Simulation summary

Q: What does revTPSS give for cubic Mn2CoSn in #216 (+1.2% uniaxial strain along [111])?
A: The density of states within about 0.2 eV of the Fermi level is 1.025 states/eV per atom, the mean Fermi velocity is 2.516 10⁵ m/s, the spin polarisation near the Fermi level is -56.61 % and the largest spin moment on one atom is 3.432 μB.

Task: estimate the WC result for Sc3S2 in R-3m.
Answer: density of states within about 0.2 eV of the Fermi level 0.967 states/eV per atom

Q: What does WC give for Lu3Zr in Pm-3m (on the lattice of Sc3Zr)?
A: The density of states within about 0.2 eV of the Fermi level is 1.154 states/eV per atom and the mean Fermi velocity is 3.115 10⁵ m/s.

Q: What does DFT-r2SCAN give for NiAs-type IrSb (+1.2% uniaxial strain along [1-100])?
A: The density of states within about 0.2 eV of the Fermi level is 0.454 states/eV per atom, the mean Fermi velocity is 7.784 10⁵ m/s, the energy relative to the unstrained cell is 1.214 meV/atom and the uniaxial stress, positive in tension is 1.638 GPa.